{"compound": "zircon (ZrSiO4)", "system": "lanthanum–vacancy defect pair (La_Zr–V_O), most stable geometry for each charge state", "method": "DFT-HSE06", "remark": "the supercell may bias an open shell's anisotropy; not checked against measurements", "change in formation energy at a hydrostatic volume change of -1.5% (charge -2, Fermi level at the valence band top) [meV]": 310, "change in formation energy at a hydrostatic volume change of +1.5% (charge -2, Fermi level at the valence band top) [meV]": -321, "change in formation energy at -2% biaxial strain in the (001) plane (charge -2, Fermi level at the valence band top) [meV]": 374, "change in formation energy at +2% biaxial strain in the (001) plane (charge -2, Fermi level at the valence band top) [meV]": -402, "change in formation energy at -1% strain under uniaxial stress along [100] in the most favourable orientation (charge -2, Fermi level at the valence band top) [meV]": 48, "change in formation energy at +1% strain under uniaxial stress along [100] in the most favourable orientation (charge -2, Fermi level at the valence band top) [meV]": -134}
{"compound": "a-In–Ga–Zn–O with cation ratio In:Ga:Zn = 2:1:3", "system": "Zn atom (bonded to 4 O at 1.90 to 2.03 Å), defect-free quenched configuration #5", "method": "HSE06 on r²SCAN geometries", "remark": "such values missed their lab check; a learned potential made the glass", "quadrupole coupling C_Q of ⁶⁷Zn [MHz]": 12.6}
{"compound": "Si–O scission by 2 HF(aq) in the Si(OSiH3)(OH)F-OSiH3 cluster representing SiO2", "system": "associative route in 1 M pre-associated etchant with 3 extra explicit solvent waters", "method": "ωB97M-V/SMD//B3LYP-D4", "remark": "this method missed its lab check", "Gibbs energy barrier at 25 °C (largest rise from the reactants or any minimum reached first) [kJ/mol]": 47.6, "log10 of the Eyring rate per bond in s⁻¹ (25 °C, 1 mol/L of preassociated etchant)": 4.5}
{"compound": "a free-standing (001) film of 2 cation layers cut from tetragonal (P42/nmc) Hf0.5Zr0.5O2", "system": "indexed on a 3.6 × 3.6 × 5.2 Å cell, Hf and Zr in alternate planes, with 2 H2O taken up on each face per 26 Å² cell", "method": "HSE06 on r²SCAN+rVV10 geometries", "remark": "the same calculation in r2SCAN+rVV10 missed its lab check; it may have no barrier to the lower form; the bare film was held to its symmetry; only metastable", "energy change from the bare film (per H2O taken up, negative if favorable) [eV]": -0.839}